Calculations on the (C_{Si} + v_{Si}) complex in diamond cubic Si (space group Fd-3m) (charge +1, spin 1/2, about C3v symmetry, nucleus: Si with 4 Si at 2.35 to 2.36 Å, 5.55 Å from the atom with the most spin, mean of 3 alike) with HSE06 (remark: sensitive to the k-mesh) yield a site spin magnetisation (Voronoi-cell integration) of 0.013 electrons, a s-orbital spin population in the atom's PAW sphere of 0.001 electrons and a p-orbital spin population in the atom's PAW sphere of 0.005 electrons.